| compound | symmetry | case | method | remark | result |
|---|---|---|---|---|---|
| isolated slab with 6 metal-atom layers built from bulk antipolar Pbca Hf$_{0.5}$Zr$_{0.5}$O$_2$ in the (100) orientation | - | indexed on a 10.0 × 5.2 × 5.1 Å cell, Hf and Zr in alternate planes, with 1 HF taken up on each face per 27 Å² cell | one-shot HSE06 on r²SCAN+rVV10 orbitals and geometries | not checked against measurements; the bare film is only metastable | reaction energy per HF taken up by the bare film (negative if exothermic) -2.224 eV |
| one Si atom on free-standing graphene with a four-atom hole (one C and its three neighbours) | - | where it lands | r²SCAN+rVV10 | bonds of the sheet break open | distance d from the membrane midplane 1.15 Å; Bader charge on Si 1.45 e; site-projected magnetic moment of Si inside its PAW sphere 0.07 μB; distance from the guest Si to the nearest C atom in the sheet 1.83 Å; largest sheet-atom displacement 0.60 Å |
| polar orthorhombic (Pca21) Hf0.5Zr0.5O2 with N on 1.56% of the anion sites and F on 1.56% of the anion sites | - | stress-free, one quasi-random Hf16Zr16O62NF cell, uniform polarization reversal through the tetragonal structure | PBEsol | not checked against measurements | ferroelectric switching barrier 60.8 meV per formula unit; ΔE between final and initial polarization states, E$_{final}$ − E$_{initial}$, with dopants kept on their original sites 2.1 meV per formula unit; spontaneous polarization P$_s$ (half the switched charge along c) 52.8 μC cm⁻² |
| AlH(CH3)2 adsorbed on Al-terminated Al3Ta(110) precovered with 8.6 CH3 per nm² | - | 1.4 nm² cell | rev-vdW-DF2 | this method missed its lab check on clean surfaces; an adsorbed state may be short-lived; the layer has a lower arrangement that the search missed | adsorption energy E$_{ads}$ (negative = bound) -0.51 eV |
| gas-phase abstraction SiH(N(CH3)2)3 + H → SiH(N(CH2)(CH3))(N(CH3)2)2 + H2 | - | - | PW6B95-D3(BJ)//ωB97X-D3(BJ) | the same calculation in ωB97M-V missed its lab check on activation energies | enthalpic barrier at 298 K from infinitely separated reactants along the doublet reaction path -0.4 kJ/mol |
| the gas-phase dissociative ionization e⁻ + GaCl2(NMe3) → GaCl(NMe3)⁺ + Cl + 2 e⁻ | - | - | CCSD(T)//ωB97X-D3(BJ) | not checked against measurements | thermodynamic energy threshold E$_{thr}$ at 0 K 10.35 eV |
| hydroxylated (0001) slab of wurtzite ZnO (bridging OH: 5.6 nm⁻²) | - | O atom (bonded to C; 4.7 Å above the adsorbate-free surface's top heavy atom) of intact adsorbed Mo(CO)6, coverage 0.92 per nm² | r²SCAN+rVV10 | the slab has an unscreened polarization field; a bond of the surface opens | d(O–C) 1.15 Å |
| gaseous La(OH)(OiPr)2 | - | name: hydroxodiisopropoxolanthanum | binary-encounter-Bethe (BEB) theory on G0W0 levels//ωB97X-D3(BJ) | not checked against measurements | total electron ionization (EI) cross-section maximum 30.1 Å²; E(σ$_{max}$) for electron-impact ionization 76 eV |
| Al2O3 on Si(001) | - | O atom (bonded to 2 Al at 1.70 to 1.71 Å with an angle of 137°; 6.1 Å from the defect's centre; 3.6 Å into the amorphous Al2O3 from the other interface) at an O vacancy (charge 0; 6.7 Å into the amorphous Al2O3 from the interface) in a stack | r²SCAN ΔSCF on HSE06 geometries | atoms' shifts narrowly missed their lab check; one small model of the interface; includes a wider rearrangement of the stack | O 1s binding energy shift with respect to the same atom without the defect -0.13 eV |
| dissociation of Si$_3$H$_8$* into SiH$_3$SiHSiH$_3$* and H* on the Si-terminated HfSi(210) surface (lattice parameters b < c < a) | - | - | harmonic transition-state theory on RPBE//rev-vdW-DF2 | the barrier may be too low, as DFT didn't follow the whole path | log10(k$_{rev}$/s⁻¹) at 300 °C, per site at unit coverages 7.8; log10 of the reactive sticking probability at 300 °C -1.9 |
| adsorbate-free hexagonal La$_2$O$_3$(0001) surface | - | reaction LaCl3(py)* + 3 H* (on O) → La vacancy holding 3 H + LaCl3(py)(g) (py = pyridine) at a top La atom (originally bonded to 6 O), 1.20 nm² cell | HSE06-D3(BJ)//r²SCAN+rVV10 | not checked against measurements; a state may be metastable | energy to desorb the etch product 5.05 eV |
| Ni(CH$_2$CHCH$_2$)$_2$ on the Ni-terminated (100) surface of δ-Ni$_2$Si (axes b < a < c) bearing 8.6 SiCl species per nm² | - | 1.05 nm² cell | rev-vdW-DF2 | the layer has a lower arrangement that the search missed | longest nickel-carbon bond length in the adsorbate 2.02 Å; C–C bond distance in the adsorbate 1.41 Å |
| capacitor at V = 0 (film: wurtzite Zn$_{0.67}$Mg$_{0.33}$O (0001), both electrodes: NiAl (001) with Al termination) | - | 8 cation planes thick, ordered alloy with zigzag chains of the rarer cation, CsCl-type NiAl strained to fit the film, single domain, planes counted from the interface that the polarization points away from | r²SCAN+rVV10 | not checked against measurements; an interface reacted | layer-averaged cation Bader charge (cation layer 7) 1.28 e; layer-averaged cation Bader charge (cation layer 8) 0.89 e |
| tetragonal (P42/nmc) HfO2 with Si on 6.25% of the cation sites and Ti on 6.25% of the cation sites | - | stress-free, one quasi-random Hf28Si2Ti2O64 cell | r²SCAN+rVV10 | the tetragonal cell is distorted, and is tetragonal only on average | density ρ 9.769 g/cm³ |
| dipalladium silicide | P-62m | K diffusion via vacancies, on Pd's site, paired with a vacancy of Pd | PBEsol on r²SCAN geometries | the same calculation in r2SCAN missed its lab check | extrinsic diffusion activation energy (fixed vacancy concentration) 0.85 eV |
| vanadium(III) nitride | P-6m2 | vanadium-site Cd | RPBE on r²SCAN geometries | not checked against measurements; a structure wasn't relaxed in its final electronic state | Cd impurity formation energy, referenced to bulk Cd and bulk V 6.79 eV |
| interstitial Be in amorphous Ti$_{42}$Si$_8$N$_{50}$ | - | relaxed from the largest voids, mean over sites | PBEsol on r²SCAN geometries | not checked against measurements; a learned potential made the glass | solution energy relative to bulk Be -0.72 eV |
| amorphous InZnO_x (In/Zn = 1/2) | - | O atom (neighbours Zn at 1.96 Å (which has 4 O), Zn at 2.09 Å (4 O), Zn at 2.10 Å (4 O), In at 2.21 Å (5 O); 3.03 Å from the defect) at an O vacancy (charge +2; the missing O was bonded to 4 Zn; nearest metals Zn at 2.0 Å, Zn at 2.4 Å, Zn at 2.8 Å, Zn at 2.8 Å and Zn at 3.1 Å) | HSE06 ΔSCF on r²SCAN geometries | not checked against measurements; a learned potential made the glass; includes a lasting rearrangement of the glass; without the cell's charged background, about 0.2 eV higher per unit of positive charge | O 1s chemical shift in binding energy, referenced to the average of all O sites in the defect-free film 0.32 eV |
| the gas-phase protolysis Pt(MeCp)(CH3)2F + HF → Pt(MeCp)(CH3)F2 + CH4 | - | - | ωB97X-D3(BJ) | - | entropy change of the reaction at 298 K and 1 bar -1.1 J/(mol K); ZPE correction to ΔH$_{rxn}$ 1.3 kJ/mol |
| second saddle point for aqueous scission of the Zr-O bond in Zr(OSiH$_3$)$_2$(OH)-OSiH$_3$ by HF (Zr silicate cluster model) | - | 3 further explicit waters, etchant at 1 mol/L, a path on which the metal first binds the new group; at this point: 2 H transfers | B3LYP-D4/C-PCM | - | Zr–O(leaving group) distance 2.206 Å; abs(ν$_{imag}$) 875 cm^-1 |
| gold dialuminide | Fm-3m | Cd diffusion via vacancies, on Al's site, paired with a vacancy of Al, rich limits set by the pure elements or spontaneous vacancies, ignoring other compounds | optB86b-vdW on r²SCAN geometries | the same calculation in r2SCAN missed its lab check; diffusion in real samples may be far faster | activation energy of diffusion with equilibrium vacancies, Au-rich 1.93 eV; activation energy of diffusion with equilibrium vacancies, Al-rich 2.59 eV |
| the reaction cod* → cyclo[CCH2CH2CHCHCH2CH2CH]* + H* on Ir(100) | - | cod: 1,5-cyclooctadiene | harmonic transition-state theory on rev-vdW-DF2 | this method missed its lab check on barriers | log10 of the rate constant of the forward reaction in s⁻¹ at 200 °C 9.2; log10 of the rate constant of the forward reaction in s⁻¹ at 300 °C 9.9; log10 of the rate constant of the forward reaction in s⁻¹ at 400 °C 10.5; log10(k$_{rev}$/s⁻¹) at 300 °C, per site at unit coverages 6.5; log10 of the reactive sticking probability at 300 °C 0.0 |
| Ru_n cluster (n = 6) on silylated α-cristobalite SiO$_2$(101) (OSiMe3 coverage 2.4 nm⁻², OH coverage 2.4 nm⁻²) | - | lowest form found, unreacted with the surface | r²SCAN+rVV10 | this method missed its lab check; may include a change of the surface itself; an atom lies within the surface | per-atom energy with the bulk metal as zero 3.07 eV; per-atom atomisation energy of the adsorbed cluster into gas-phase atoms, leaving the clean slab 3.60 eV |
| MoP | P-6m2 | WC-type structure, in shear on (10-10) along [-12-10], other stresses relaxed | RPBE | not checked against measurements | engineering shear strain γ at the ideal shear strength 21 % |
| equilibrium [Sc(C$_3$H$_2$O$_4$)(H$_2$O)$_4$]⁺ + H$_2$O ⇌ [Sc(C$_3$H$_2$O$_4$)(OH)(H$_2$O)$_4$] + H⁺ in aqueous solution | - | ligand, in any protonation state: malonate | ωB97M-V/SMD//B3LYP-D4 with 12 explicit outer waters plus a DLPNO-CCSD(T) correction found without them | the same calculation in ωB97M-V/SMD missed its lab check; the method's mean absolute error on like measurements is 1.9 log units | pKa value at 25 °C 8.3 |
| Ta at the Σ11 (332) symmetric tilt boundary about [1-10] in fcc Cu | - | substituting for Cu, 0.83 solute atoms per nm² | LAK + Landauer transport | the same calculation in r2SCAN missed its lab check on pure metals' clean boundaries; may not be converged | impurity-induced excess boundary resistance (resistance × area) 0.149 fΩ m²; resistance–area product (RA) 0.336 fΩ m²; average electron reflection coefficient 27.3 %; Landauer–Büttiker conductance per unit area 0.8138 ×10¹⁵ S/m² |
| amorphous InGaZnO4 of low density (5.24 g/cm³) | - | O atom (neighbours Ga at 1.79 Å (which has 4 O), Zn at 1.87 Å (4 O), In at 2.15 Å (5 O)), defect-free, quenched sample 6, 1 eV broadening, energy scale calibrated to ZnO's measured peak | LAK with a full core hole on r²SCAN geometries | such values missed their lab check; a learned potential made the glass | oxygen K-edge XAS onset (0.25 Mb cross-section threshold) 532.19 eV; O K-edge XAS intensity-weighted average energy (IWAE, 528–548 eV) 538.72 eV; location of the 1st of 3 maxima in the O K-edge absorption cross-section 535.1 eV; O K-edge photoabsorption peak location (no. 2 of 3) 538.9 eV; energy of the 3rd of 3 absorption maxima at the oxygen K edge 544.3 eV |
| amorphous indium gallium zinc oxide with an atomic ratio of In:Ga:Zn = 2:3:1 | - | O atom (neighbours Ga at 1.84 Å (which has 4 O), In at 2.17 Å (5 O), In at 2.44 Å (6 O), In at 2.49 Å (5 O); 2.49 Å from the defect) at an O vacancy with one H 2.1 Å away (charge -1; as H on metal; the missing O was bonded to 1 In and 2 Ga; the metals nearest to the vacant site are Ga at 1.6 Å, Ga at 1.6 Å, In at 2.3 Å, Ga at 3.5 Å and Ga at 3.8 Å) | r²SCAN | not checked against measurements; a learned potential made the glass; metals trap two of the electrons, and in HSE06 such forms are almost never as stable as charge +1; without the cell's charged background, about 0.2 eV higher per unit of positive charge; with the core hole its sign may differ | O 1s BE shift (initial state only) vs. mean O BE of the defect-free film -0.10 eV; O 1s BE shift (initial state only, same atom, defective minus pristine) -0.40 eV |
| hydroxylated anatase TiO2(001), with 4.7 terminal OH per nm² | - | surface O atom (bonded to 2 Ti, and to Hf of the adsorbate; 1.0 Å below the adsorbate-free surface's top heavy atom; one of 2 alike) beside intact adsorbed Hf(NMe2)4, coverage 0.78 per nm² | PBEsol ΔSCF on r²SCAN+rVV10 geometries | its lab check passed, but had no case like this; the real surface's full reconstruction is left out; at best metastable, as a reacted form is lower | E$_B$(O 1s) (adsorbate-free surface E$_{vac}$ = 0, calibrated to one experimental line) 535.72 eV; O 1s BE shift from the substrate signal 0.04 eV |
| amorphous indium gallium zinc oxide with an atomic ratio of In:Ga:Zn = 3:1:1 | - | O atom (bonded to 2 In, 1 Ga and 1 Zn; 2.38 Å from the defect) at an O vacancy with one H 2.8 Å away (charge -1; as H on metal; the missing O was bonded to 3 In; the metals nearest to the vacant site are In at 1.6 Å, In at 1.8 Å, In at 2.3 Å, In at 3.2 Å and Ga at 3.6 Å) | LAK on r²SCAN geometries | such values missed their lab check; a learned potential made the glass; it may ionize in a larger cell; metals trap two of the electrons, and in HSE06 such forms are almost never as stable as charge +1 | C_Q(¹⁷O) -2.41 MHz |
| HfO$_2$ (amorphous, 6.7 surface OH per nm²) | - | I atom (bonded to Si; accepting an H bond from O; one of 3 alike) of intact adsorbed SiI4, coverage 0.84 per nm² | HSE06 ΔSCF on r²SCAN+rVV10 geometries | its lab check passed, but had no case like this; one small patch, and a learned potential made the glass; at best metastable, as a reacted form is lower | E$_B$(I 3d5/2) (adsorbate-free surface E$_{vac}$ = 0, calibrated to one experimental line) 623.31 eV |
| bare Ru(0001) | - | ordered monolayer of the phosphonic acid C18H39O3P (R-PO(OH)2 → RPO3H* + ½ H2, R = octadecyl), 3.17 molecules per nm², 1 per cell | rev-vdW-DF2 | - | number of gauche dihedrals in the tail chains 0 per cell; average number of molecule–surface bonds 3 per molecule; average O–Ru bond length (molecule–surface) 2.24 Å |